DFT results

crystal & space group & system & functional & remark & result \\
\hline
intermetallic Y5AgCu2 & I4/mcm & neutral v_Y (12-fold site), 32-atom host supercell, chemical potentials taken from the elemental phases & DFT-PBEsol & - & E_f 1.86 eV \\
Hf2PtSe4Te2 & - & neutral Te_Se (site 2 of 4) in a sheet, supercell of 27 atoms & mTASK & doubtful & ionization potential 4.85 eV \\
MgZn2SSe2 & P3m1 & (11-20) surface, 4.0 Å film & DFT-HSE06 & - & surface energy γ 0.32 J m⁻² \\
Hf4SbAs2P & P-6m2 & Bi_Sb, 1 of 4 replaced & DFT-HSE06 & - & substitution energy 0.80 eV \\
MoO2Cl2 & Cc & sheet, 2 ML & DFT (LDA) & doubtful & directionally averaged hole effective mass (harmonic mean) 7.135 m0 \\
intermetallic Nb3MoRu2 & P4/mmm & - & DFT-r2SCAN & - & ΔH_f -0.26 eV atom⁻¹ \\
intermetallic NbPtPd4 & Cmmm & - & HSEsol & - & theoretical band gap E_g 0.00 eV \\
magnesium yttrium zirconium oxide MgY2ZrO6 & P2_1/c & - & DFT-r2SCAN & - & theoretical largest energy gap near the Fermi level 5.051 eV; theoretical energy separation between the highest filled and lowest empty states 5.051 eV \\
barium zirconium nitride BaZrN2 & - & (100) film, thickness ≈ 10 Å, Pb substituted for the outermost Ba & sX-LDA & - & theoretical band gap E_g 1.86 eV \\
(11-20) Hf4GeC2P surface & P-6m2 & t_film = 8.3 Å & DFT-HSE06 & - & DOS within ~0.2 eV of E_F 0.248 states/eV per atom \\
(110) intermetallic Ni3AgAl4 surface & P4/mmm & t_film = 10.2 Å & DFT (LDA) & doubtful: it includes the strain energy of another functional's geometry & surface energy γ 1.75 J m⁻² \\
Cu2CdSnS3Se & Cm & Al substituting for Sn, 1 in 4 & DFT-r2SCAN & - & substitution energy -1.67 eV \\
(0001) intermetallic Sr2Ca2Zn3 surface & R-3m & t_film = 8.8 Å & optPBE-vdW & - & DOS within ~0.2 eV of E_F 0.859 states/eV per atom \\
AuAg5 & P-62m & Pd substituting for Ag (next to 9 Ag and 3 Au), 1 in 30 & DFT-r2SCAN & - & a 5.000 Å; unit cell dimension c 4.781 Å; ⟨d_NN⟩ (dopant site, 12-fold coordination) 2.884 Å; volumetric strain based on volume per atom -0.462 % \\
GaAl2N2P & Cm & - & DFT-r2SCAN & - & ⟨d_NN⟩ for Al 1.910 Å \\
intermetallic SrLa4 & I4/mmm & - & PET-OMat-S (machine-learned potential) & - & ΔH_f 0.05 eV atom⁻¹ \\
Nb3Ni5Sb5 & C2 & - & DFT (LDA) & doubtful: it includes the strain energy of another functional's geometry & ΔH_f -0.24 eV atom⁻¹ \\
barium zirconium phosphide BaZrP2 & R-3m & - & optB86b-vdW & - & DOS within ~0.2 eV of E_F 0.182 states/eV per atom; average electron speed at the Fermi level 5.027 10⁵ m/s \\
Ba3ScTi2O9 & P-3m1 & Bi substituting for Ti, 1 in 4 & DFT-HSE06 & - & net spin magnetic moment per cell 0.999 μ_B; maximum local spin moment 0.221 μ_B \\
BaBi5 & Immm & (100) surface, 5.1 Å film & DFT-r2SCAN & - & average nearest-neighbour interatomic distance 3.139 Å; geometric slab thickness excluding atomic radii 2.832 Å; separation of the closest pair of atoms 2.965 Å \\
beryllium nickel silicide BeNi2Si & P4/mmm & neutral Ni_Si, 32-atom host supercell, chemical potentials taken from the elemental phases & r2SCAN+rVV10 & - & E_f 0.30 eV \\
intermetallic La2ScZn3Ga4 & C222 & Au_Zn (4-fold site), 1 of 9 replaced & HISS & - & DOS within ~0.4 eV of E_F 0.290 states/eV per atom \\
GaAl3PAs3 & P3m1 & neutral As_Ga, 32-atom host supercell, chemical potentials taken from the elemental phases & MS2 & doubtful: it includes the strain energy of another functional's geometry & E_f 2.12 eV \\
Al7P3As3Sb & Imm2 & neutral P vacancy (site 1 of 3), 28-atom cell & DFT-HSE06 & - & theoretical energy separation between the highest filled and lowest empty states 0.000 eV \\